DFT results

DFT (r2SCAN) predicts that Cu substituting for Al at the asymmetric 31° grain boundary (-5 -3 4)/(-3 2 1) in θ-CuAl2 (lowest arrangement found, 1.81 antisite atoms per nm²) (remark: not checked against measurements) has a total segregation energy divided by the number of antisite atoms (from substitutional sites in bulk CuAl2, negative if bound) of -0.69 eV.